According to LAK on r²SCAN geometries, an O atom (bonded to 1 In and 2 Ga; 3.45 Å from the defect) at an O vacancy (charge +2; the missing O was bonded to 1 In, 1 Ga and 1 Zn; nearest metals In at 2.4 Å, Zn at 2.5 Å, Ga at 3.0 Å, Ga at 3.4 Å and Zn at 3.8 Å) in low-density a-InGaZnO4 (ρ = 4.75 g/cm³) (remark: such values missed their lab check; a learned potential made the glass; includes a lasting rearrangement of the glass) has a nuclear quadrupole coupling constant C_Q of ¹⁷O of 4.87 MHz.